Simulation summary

[DFT-r2SCAN] triclinic Pb₆B₁₀O₂₁ [No. 2]: shear elastic modulus = 27.3 GPa, E = 67.7 GPa, Poisson's coefficient ν = 0.24, D_calc = 6.09 g/cc, bulk modulus under hydrostatic loading = 33.9 GPa, AU = 2.7